Calculated properties

According to DFT (PBE), an ordered Ga₀.₇₅Al₀.₂₅P₀.₇₅As₀.₂₅(010) slab [Cm, no. 8] (9.8 Å thick) has a surface energy of 0.72 J/m². At the DFT (PBE) level, an ilmenite-type NiMnO₃(0001) slab (18.2 Å thick) (remark: not the ground state; doubtful) shows a surface energy of 0.26 J/m². At the DFT (r2SCAN) level, the (100) surface of potassium nickel selenide (KNi₂Se₂) [I4/mmm, no. 139] (7.7 Å thick) (remark: doubtful: it includes the strain energy of another functional's geometry) shows a surface energy of 0.43 J/m². According to DFT (LDA), the (100) surface of Ga5P2As3 [Imm2] (7.9 Å film) (remark: doubtful: it includes the strain energy of another functional's geometry) has a surface energy of 0.87 J/m². At the DFT (LDA) level, a Tl₃Cl₂I(112̄0) slab [P6̄m2, no. 187] (4.6 Å thick) (remark: doubtful: it includes the strain energy of another functional's geometry) shows a surface energy of 0.15 J/m². According to revPBE, the (001) surface of titanium ruthenium germanide (TiRuGe) [P4/nmm, no. 129] (12.1 Å thick) has a surface energy of 0.84 J/m². At the DFT (PBEsol) level, the (110) surface of AgCuAl₂ intermetallic [P4mm, no. 99] (8.0 Å thick) (remark: doubtful: it includes the strain energy of another functional's geometry) shows a surface energy of 1.16 J/m². According to vdW-DF-cx, the (010) surface of scandium aluminum nitride (ScAl₅N₆) [C2/m, no. 12] (8.8 Å thick) (remark: doubtful: it includes the strain energy of another functional's geometry) has a surface energy of 3.78 J/m². According to DFT (PBE), the (112̄0) surface of sodium indium sulfide (NaInS₂) [R3̄m, no. 166] (3.8 Å thick) (remark: doubtful: it includes the strain energy of another functional's geometry) has a surface energy of 0.28 J/m². At the CHGNet 0.3.0 (machine-learned potential) level, a BAlN₂(112̄0) slab [P3m1, no. 156] (5.7 Å thick) shows a surface energy of -0.03 J/m². According to vdW-DF-cx, the (100) surface of LaAuAl₃ intermetallic [I4mm, no. 107] (8.7 Å thick) (remark: doubtful: it includes the strain energy of another functional's geometry) has a surface energy of 1.55 J/m². According to PET-OMat-S+D3(BJ) (machine-learned potential), a Zn₂CdS₂Se(112̄0) slab [P3m1, no. 156] (3.9 Å thick) has a surface energy of 0.42 J/m². According to PET-OMAD-S (machine-learned potential), a C54 titanium digermanide(001) slab (6.6 Å thick) has a surface energy of 1.66 J/m². According to PW91, a Zn₂BeS₂Se(112̄0) slab [P3m1, no. 156] (7.5 Å thick) (remark: doubtful: it includes the strain energy of another functional's geometry) has a surface energy of 0.28 J/m². According to CHGNet 0.3.0 (machine-learned potential), the (100) surface of BiVO4 [P4/nbm] (5.6 Å film) has a surface energy of 0.13 J/m². According to DFT (PBE), a MnP-type palladium monosilicide(001) slab [Pnma, no. 62] (12.2 Å thick) (remark: doubtful: it includes the strain energy of another functional's geometry) has a surface energy of 1.60 J/m².